[r²SCAN+rVV10] PbGe2Cl6 (C2/m, no. 12), -3% [100] uniaxial strain: reciprocal of the direction-averaged inverse hole effective mass = 2.353 m₀